Simulation summary

formula & symmetry & case & method & remark & result & measured \\
\hline
monoclinic Ba2GeSe2TeS & #6 & - & MACE-MPA-0 (machine-learned potential) & doubtful: the cell and its end members may not have kept one structure & energy of mixing from Ba2GeSe2Te2 and Ba2GeSe2S2 in the P21/m structure 12.59 meV/atom & - \\
(110)-oriented tetragonal NbN surface & #109 & 6.1 Å thin film & r2SCAN meta-GGA & - & calculated band gap 0.3 eV & bulk NbN (phase not stated): band gap 0 eV (a metal, no gap) \\